DFT results

[PBEsol+D3(BJ)] LiBr, film with its surfaces parallel to the (11-20) planes, thickness ~8 Å, F replacing the outermost Br atoms: ionisation energy = 6.35 eV
[r²SCAN] SrTeO4, (100) film, about 8 Å thick, with Se for the outermost O: ionisation energy = 6.09 eV
[mBEEF] Hf2Se3Te (Pm), sheet, 1 layer: ionisation energy = 5.39 eV
[HSE12] In5As2Sb3 (010) (No. 8), 9.0 Å thick film: ionisation energy = 5.18 eV